DFT results

La4Ag3AuTe8 (lanthanum silver gold telluride) (space group P1, no. 1) | r2SCAN | net magnetization 0.00 μ_B/atom
AlBrSe (space group P3m1, no. 156) | r2SCAN+rVV10 | average volume per atom 27.3 Å³/atom